Computed values

DFT (PBEsol) predicts that trigonal InMnVF6 in P312, No. 149 has an a-axis lattice constant of 5.497 angstrom, a unit cell dimension c of 5.663 angstrom, a density ρ of 3.751 g/cm³ and an average nearest-neighbour interatomic distance of 2.059 angstrom.
DFT-LDA predicts that HfRuBr6 in P-31m has a B0 of 21 GPa.
r2SCAN meta-GGA predicts that tetragonal MnNi3Co in I4mm, No. 107 (remark: doubtful: the cells may be in different spin or electronic states, so their differences needn't come from the stated change) has a total magnetic moment per atom of 1.57 μ_B/atom.
r2SCAN meta-GGA gives tetragonal Eu2HgSeTe2 in I4/mmm, No. 139 a total magnetic moment per atom of 2.24 μ_B/atom.
PET-OMat-S (machine-learned potential) predicts that tetragonal W3Si2 in P4/mbm, No. 127 (biaxially strained by +2% in the (001) plane, cell otherwise fixed) has an elastic strain energy of 16.70 meV/atom and an average in-plane normal stress (+ tensile, − compressive) of 8.867 GPa.
r2SCAN meta-GGA predicts that cubic ReMo3O12 in Im-3m, No. 229 has a density of states within about 0.4 eV of the Fermi energy of 0.123 states/eV per atom.
r2SCAN meta-GGA predicts that trigonal BaSr2RuSb2O6 in P3m1, No. 156 ((0001) biaxial strain, ε = +2%) has an a-axis lattice constant of 5.823 angstrom, a unit cell dimension c of 6.722 angstrom, a density ρ of 6.337 g/cm³, an average nearest-neighbour interatomic distance of 2.215 angstrom, a shortest center-to-vertex distance in the Sb coordination polyhedron of 2.034 angstrom and a longest Sb–neighbour distance in the first coordination sphere of 2.059 angstrom.
r2SCAN meta-GGA gives rhombohedral Ge5SSe2Te2 in R-3m, No. 166 (pressure: 2 GPa) a ΔV/V0 of -3.095 %.
DFT-LDA predicts that monoclinic In4Sb2Se9 in Cm, No. 8 (using the Bi4Sb2Se9 cell parameters) (remark: doubtful: the gap is so narrow that the bands may be crossed or inverted) has a calculated energy band gap of 0.03 eV.
SCAN predicts that tetragonal Ti3Fe4Sn in P4/mmm, No. 123 has an optical reflectivity at a wavelength of 589 nm of 55.52 %, a refractive index at 589 nm of 4.982, an optical extinction coefficient at a wavelength of 589 nm of 3.003, a refractive index at 193 nm of 1.222 and an optical extinction coefficient at a wavelength of 193 nm of 2.395.
DFT (PBEsol) predicts that a 2D sheet of SnS2 (under an in-plane biaxial strain of +1%) has an elastic strain energy of 2.145 meV/atom and an average in-plane stress (tensile positive) of 0.847 N/m.
PET-OMAD-S (machine-learned potential) gives hexagonal RePt5 in P-62m, No. 189 a shear modulus (VRH average) of 81.62 GPa, a polycrystalline Young's modulus (Hill) of 223.5 GPa, a second-order elastic constant C11 of 420.9 GPa, a second-order elastic constant C12 of 229.4 GPa, a second-order elastic constant C13 of 202.5 GPa and a second-order elastic constant C33 of 454.6 GPa.
r2SCAN meta-GGA gives monoclinic ZnV2Se4 in C2/m, No. 12 a shortest center-to-vertex distance in the Se coordination polyhedron of 2.446 angstrom and a longest Se–neighbour distance in the first coordination sphere of 2.770 angstrom.
r²SCAN0 gives AgCuInGaSe4 in I-4 (+3% biaxial strain in the (100) plane, other dimensions held) a calculated energy band gap of 1.78 eV.
GLLB-SC gives Rb4Te3Se in Pm (+3% biaxial strain in the (001) plane, other dimensions held) a CBM effective mass of 1.03 m₀.
DFT (PBEsol) predicts that monoclinic NiTlS in C2/m, No. 12 has a density of states within about 0.2 eV of the Fermi energy of 0.338 states/eV per atom, a shear modulus (VRH average) of 7.72 GPa, a polycrystalline Young's modulus (Hill) of 21.74 GPa, a VRH Poisson's ratio of 0.408, a polycrystalline longitudinal elastic wave velocity vl of 2.441 km s⁻¹ and a polycrystalline transverse sound velocity of 0.964 km s⁻¹.
r2SCAN meta-GGA predicts that tetragonal Ag2CoSnS4 in I-4, No. 82 has an a-axis lattice constant of 5.766 angstrom, a unit cell dimension c of 10.84 angstrom, a density ρ of 4.806 g/cm³, an average nearest-neighbour interatomic distance of 2.365 angstrom, a shortest center-to-vertex distance in the Co coordination polyhedron of 2.278 angstrom and a longest Co–neighbour distance in the first coordination sphere of 2.278 angstrom.
BLYP predicts that tetragonal Ag4CuAl5 in P4/mmm, No. 123 (using the Rh4CuAl5 cell parameters) has a calculated energy band gap of 0.00 eV.
SevenNet-l3i5+D3(BJ) (machine-learned potential) gives rhombohedral PtHgF6 in R-3, No. 148 a shear modulus (VRH average) of 11.04 GPa, a polycrystalline Young's modulus (Hill) of 30.26 GPa, a second-order elastic constant C11 of 54.65 GPa, a second-order elastic constant C12 of 28.76 GPa, a second-order elastic constant C13 of 33.61 GPa and a second-order elastic constant C33 of 51.13 GPa.
DFT (PBEsol) gives orthorhombic KLaAs in Imm2, No. 44 (pressure: 6 GPa) a density of states within about 0.2 eV of the Fermi energy of 0.581 states/eV per atom.
AM05 gives monoclinic Zr4NiSi4 in C2/m, No. 12 (remark: doubtful: it includes the strain energy of another functional's geometry) a heat of formation of -1.03 eV/atom.
HSE06 hybrid DFT gives orthorhombic AlMo5 in Cmmm, No. 65 ((010) biaxial strain, ε = +1.5%) a density of states within about 0.2 eV of the Fermi energy of 0.667 states/eV per atom, an elastic strain energy of 8.473 meV/atom and an average in-plane normal stress (+ tensile, − compressive) of 5.653 GPa.
MS1 predicts that cubic Sc3TlO in Pm-3m, No. 221 has a volume per atom of 17.8 A^3/atom.
GLLB-SC gives a 2D sheet of MgCl2 a calculated minimum direct energy gap of 10.50 eV.
r2SCAN meta-GGA gives monoclinic Pb3CdSeTe3 in Cm, No. 8 ((001) biaxial strain, ε = +1%) an a-axis lattice constant of 14.96 angstrom, a cell length b of 4.486 angstrom, a unit cell dimension c of 7.843 angstrom, a density ρ of 7.618 g/cm³, an average nearest-neighbour interatomic distance of 3.018 angstrom and a shortest center-to-vertex distance in the Cd coordination polyhedron of 2.781 angstrom.
r2SCAN meta-GGA predicts that tetragonal ordered In0.5Ga0.5Bi in I-42d, No. 122 ((001) biaxial strain, ε = +3.6%) has a density of states within about 0.2 eV of the Fermi energy of 0.067 states/eV per atom, an elastic strain energy of 13.98 meV/atom and an average in-plane normal stress (+ tensile, − compressive) of 1.711 GPa.
PBE0 predicts that TiGeO4 in Cmmm (on the lattice of ZrGeO4) has a calculated energy band gap of 3.03 eV.
HSE06 hybrid DFT predicts that monoclinic ordered Hf0.5Zr0.5Ag4 in C2/m, No. 12 has a volume per atom of 18.4 A^3/atom.
optPBE-vdW gives tetragonal ScNbBi in I4/mmm, No. 139 (using the ScZrBi cell parameters) a density of states within about 0.2 eV of the Fermi energy of 0.826 states/eV per atom.
PBE0 gives rhombohedral BaNiS2O8 in R-3, No. 148 (using the BaNiSe2O8 cell parameters) a total magnetic moment per atom of 0.17 μ_B/atom.
r2SCAN meta-GGA gives tetragonal KCdCl2Br in P4/mmm, No. 123 a volume per atom of 29.7 A^3/atom.
v2-sregTM predicts that orthorhombic AuCuAgSn in Ama2, No. 40 has a density of states within about 0.2 eV of the Fermi energy of 0.289 states/eV per atom.